DFT results

[PET-OMat-S (machine-learned potential)] platinum palladium arsenide PtPd8As2 (P-1, triclinic), neutral arsenic-on-palladium antisite (As_Pd) (next to 3 As, 8 Pd and 1 Pt), vs. pure elements, 33 atoms/cell: defect formation energy = 0.07 eV
[r2SCAN+SOC] CaRuGa2 intermetallic (Pnma, orthorhombic), (1 0 0) surface plane, 7.3 Å slab: calculated band gap = 0.00 eV
[HSEsol] WMoS4 (Pc), sheet, 2 layers: electron affinity = 3.92 eV
[SOGGA] In3Ga2As2Sb3 (I-4m2), (100) surface, 8.7 Å film: electron affinity = 4.10 eV
[N12-SX] hafnium telluride HfTe5 (Cm, monoclinic), atomically thin sheet, 2 ML: electron affinity = 4.01 eV
[hybrid DFT (HSE06)] ordered Cd0.25Zn0.75Te (R3m, rhombohedral), (11-20) surface plane, 10.9 Å slab: mean distance to the nearest neighbour = 2.647 Å, distance between the film's outermost nuclei = 9.692 Å, shortest distance between two atoms = 2.590 Å
[rev-vdW-DF2] MgY2Rh3 intermetallic (P-3m1, trigonal), (10-10) surface plane, 8.1 Å slab: work function = 3.70 eV
[DFT (r2SCAN)] AuGaTe3 (P-1), (010) surface, 12.8 Å film: ionization energy = 4.70 eV
[TPSSh] indium gallium selenide InGaSe3 (C2/m, monoclinic), mercury incorporated on the gallium sublattice (Hg_Ga), 1/6 substitution (remark: doubtful): net spin moment of the cell = 0.500 μB, largest spin moment on one atom = 0.079 μB
[DFT (LDA)] scheelite ZrGeO4, bismuth incorporated on the zirconium sublattice (Bi_Zr), 25% Bi-doped (remark: doubtful): net spin moment of the cell = 0.247 μB, largest spin moment on one atom = 0.045 μB
[r2SCAN+D3(BJ)] NbSn2Se5S (Cm, monoclinic): energy of formation = -0.60 eV/atom
[HISS] YScIn2N4 (P21/m): mean electron mass = 0.21 m_e
[DFT (LDA)] Rh3Pt intermetallic (I4/mmm, tetragonal): density of states within about 0.2 eV of the Fermi level = 1.497 states/eV per atom, mean Fermi velocity = 4.194 10⁵ m/s
[PBEsol+D3(BJ)] gallium aluminum arsenide GaAl6As7 (I-4m2, tetragonal): calculated widest gap near the Fermi level = 1.312 eV, calculated gap between filled and empty levels = 1.312 eV
[HISS] CdInAsS (R3m, rhombohedral), (11-20) surface plane, 12.7 Å slab (remark: doubtful: it includes the strain energy of another functional's geometry): surface energy = 0.51 J/m2
[DFT (PBEsol)] YHf5N6 (C2/m): lowest optical phonon at the zone centre (negative if imaginary) = 106.5 cm⁻¹